Simulation summary

- ThCu2 (P6/mmm), cobalt dopant on a copper site (CoCu), doped with 4.17% cobalt: r2SCAN meta-GGA N(E) within ~0.4 eV of EF 0.673 states/eV per atom
- HfZr2N3 (Immm), (001) surface, 9.7 Å film: DFT (PBE) nearest-neighbor distance averaged over all atoms 2.208 Å, slab thickness between the outermost nuclei 7.883 Å, minimum distance between any two atoms 2.157 Å
- B1 rubidium fluoride, sulfur dopant on a fluorine site (SF), 1 in every 16 substituted: DFT (PBE) calculated width of the largest electronic gap close to EF 4.060 eV, calculated E_LUMO − E_HOMO 0.000 eV [experiment: undoped RbF (NaCl structure, Fm-3m): band gap = 10.3 eV]
- ordered TiSi0.875Ge0.125 (C2/m), gallium dopant on a silicon site (GaSi) (site 2 of 5), 1 in every 14 substituted: PET-OMAD-S (machine-learned potential) substitution energy 0.18 eV
- Zr3NbN4 (I4/mmm), oxygen dopant on a nitrogen site (ON) (site 3 of 4), doped with 12.5% oxygen: r2SCAN meta-GGA cell length a 4.532 Å, lattice parameter c 18.31 Å, ⟨d⟩ from the doped site to its 6 NNs 2.318 Å, relative change in volume per atom 0.148 %
- ordered In0.5Ga0.5As0.5Sb0.5 (P3m1): DFT (PBEsol) N(E) within ~0.4 eV of EF 0.138 states/eV per atom
- TaWMo (Fmm2): DFT (PBE) (remark: doubtful: it includes the strain energy of another functional's geometry) formation energy per atom -0.07 eV atom⁻¹
- ordered Si0.5Ge2.5N4 (Pm), oxygen dopant on a nitrogen site (ON) (site 5 of 8), doped with 6.25% oxygen: r2SCAN meta-GGA cell length a 8.008 Å, cell length b 3.070 Å, lattice parameter c 8.022 Å, ⟨d⟩ from the doped site to its 3 NNs 1.891 Å, relative change in volume per atom 1.660 %
- Ga4Al2P5N (C2): PET-OMAD-S+D3(BJ) (machine-learned potential) volume 17.8 Å3/atom
- rock-salt sodium fluoride, neutral hydrogen interstitial defect (H_i), 32-atom supercell, F-rich conditions: DFT-LDA (remark: doubtful: it includes the strain energy of another functional's geometry) formation enthalpy 2.75 eV
- nickeline (NiAs) (P63/mmc), (11-20) surface, 5.4 Å film: DFT (PBEsol) N(E) within ~0.4 eV of EF 0.639 states/eV per atom
- Sb2SeTe2 (Cm), (010) surface, 4.2 Å film: RPBE+D3 ionization energy 4.61 eV
- NbTi3Si4 (Pmmm), neutral antisite titanium on the silicon sublattice (TiSi) (site 1 of 2), supercell of 32 atoms: DFT (PBEsol) N(E) within ~0.4 eV of EF 0.692 states/eV per atom
- (110) B2 PdCu surface, 12.8 Å thick film: DFT-LDA (remark: doubtful) N(E) within ~0.2 eV of EF 0.753 states/eV per atom
- (110) zinc-blende indium(III) nitride surface, 14.3 Å thick film: HSE06 hybrid DFT E_vac − E_CBM 4.93 eV [experiment: InN (P63mc): electron affinity = 5.8 eV (approximate value)]
- (010) LaPt2GeSi surface (Pmm2), 15.1 Å thick film: DFT (PBE) (remark: doubtful: it includes the strain energy of another functional's geometry) specific surface energy 1.08 J/m²
- (100) Co3Al8 surface (C2/m), 4.0 Å thick film: DFT-LDA nearest-neighbor distance averaged over all atoms 2.352 Å, slab thickness between the outermost nuclei 2.904 Å, minimum distance between any two atoms 2.266 Å
- GeBi2Te4, lead dopant on a bismuth site (PbBi) in a sheet, in-plane εxx = εyy = +1%, 1/8 substitution: r2SCAN meta-GGA (remark: doubtful: the k-mesh, or the interpolation on it, may be too coarse) WF 5.44 eV
- ordered Mg0.25Zn0.75O (P3m1), lithium dopant on a magnesium site (LiMg), 1 in every 4 substituted: r2SCAN+D4 (remark: doubtful: it includes the strain energy of another functional's geometry) substitution energy 3.51 eV
- Ge3Si3N8 (Cc), In substituting for Ge (site 1 of 3), 1 in 6: DFT (PBE) cell length a 8.221 Å, cell length b 14.13 Å, lattice parameter c 5.847 Å, ⟨d⟩ from the doped site to its 4 NNs 2.062 Å, relative change in volume per atom 3.568 %
- C15b ZrNi5, niobium dopant on a zirconium site (NbZr), 1 in every 4 substituted: DFT (PBE) cell length a 6.676 Å, ⟨d⟩ from the doped site to its 16 NNs 2.763 Å, relative change in volume per atom -1.265 %
- ordered Ge0.5Sn0.25Si0.25O2 (Immm): rigid-ion Morse (force field) bulk elastic modulus 259 GPa
- (110) HfWFe2 surface (P4/mmm), 4.2 Å thick film: DFT (PBEsol) (remark: doubtful) WF 4.35 eV
- In2Ga3AlN6 (P3m1), carbon dopant on a nitrogen site (CN) (site 3 of 6), 1 in every 24 substituted: DFT (PBEsol) (remark: doubtful) total spin magnetic moment of the cell 0.222 Bohr magnetons, largest local magnetic moment (spin contribution) 0.026 Bohr magnetons
- (11-20) ordered AlSb0.5P0.5 surface (R3m), 8.2 Å thick film: DFT (PBEsol) nearest-neighbor distance averaged over all atoms 2.427 Å, slab thickness between the outermost nuclei 7.270 Å, minimum distance between any two atoms 2.339 Å
- cobalt disilicide (I4/mmm), aluminum dopant on a silicon site (AlSi), -1.2% (001) epitaxial strain, dopant fraction 1/16: PET-MAD-S 1.6 (machine-learned potential) substitution energy 0.21 eV
- (100) Ga3PSb2 surface (I-4m2), 6.3 Å thick film: HSE06 hybrid DFT (remark: doubtful: the step to a band edge, which was taken from another method's bands, may not hold here) E_vac − E_CBM 4.43 eV
- ordered Mg0.5Cd0.5Te (P3m1): DFT (PBE) formation energy per atom -0.66 eV atom⁻¹
- HfSnS4 (P2/m), isolated sheet, number of layers: 1: rev-vdW-DF2 energy of cleavage 0.30 J/m²
- TiNbCN (P4/mmm): DFT (PBE) N(E) within ~0.2 eV of EF 0.374 states/eV per atom, average Fermi velocity 7.303 10⁵ m/s
- ZrHfCN (R3m), neutral antisite hafnium on the zirconium sublattice (HfZr), supercell of 28 atoms: DFT (PBE) N(E) within ~0.4 eV of EF 0.238 states/eV per atom
- (010) TiMoP2 surface (Imm2), 6.6 Å thick film: DFT (PBEsol) specific surface energy 2.49 J/m²